DFT results

[r2SCAN] TaRhRuCu (space group F-43m): density = 13.12 g/cm³, mean distance to the nearest neighbour = 2.641 Å, lattice constant a = 6.100 Å, mean distance from the Ru site to its 8 nearest neighbours = 2.641 Å
[r2SCAN] In₃V₂NiSe₆ (space group P6̄2m): density = 6.001 g/cm³, mean distance to the nearest neighbour = 2.592 Å, lattice constant a = 5.929 Å, lattice constant c = 8.897 Å, mean distance from V to its 6 nearest neighbours = 2.491 Å, mean distance from Ni to its 6 nearest neighbours = 2.470 Å
[HSE06] SrPb5Te6 (space group C2/m): density = 7.428 g/cm³, mean distance to the nearest neighbour = 3.254 Å, lattice constant a = 8.029 Å, lattice constant b = 13.90 Å, lattice constant c = 8.026 Å, β of the conventional cell = 109.5 °
[r2SCAN] La₂PtGe₃ (space group Imm2): density = 8.225 g/cm³, mean distance to the nearest neighbour = 2.727 Å, lattice constant a = 4.313 Å, lattice constant b = 4.366 Å, lattice constant c = 14.81 Å, mean distance from the Ge site to its 3 nearest neighbours = 2.493 Å
[r2SCAN] FrLi₃S₂ (space group P3̄m1): density = 2.529 g/cm³, mean distance to the nearest neighbour = 2.510 Å, lattice constant a = 5.960 Å, lattice constant c = 6.573 Å, mean distance from the Li site to its 2 nearest neighbours = 2.228 Å
[r2SCAN] TiCd₂ (space group P4/nmm): density = 7.734 g/cm³, mean distance to the nearest neighbour = 2.908 Å, lattice constant a = 2.941 Å, lattice constant c = 13.54 Å, mean distance from the Cd site to its 12 nearest neighbours = 3.064 Å
[r2SCAN] Pb₃Hg₂Se₂Te₃ (space group R3m): density = 8.660 g/cm³, mean distance to the nearest neighbour = 3.067 Å, lattice constant a = 4.408 Å, lattice constant c = 53.46 Å, mean distance from the Hg site to its 6 nearest neighbours = 3.045 Å
[r2SCAN] Ga₃InN₃As (space group P3m1): density = 6.055 g/cm³, mean distance to the nearest neighbour = 2.037 Å, lattice constant a = 3.142 Å, lattice constant c = 14.14 Å, mean distance from the In site to its first shell of neighbours = 2.211 Å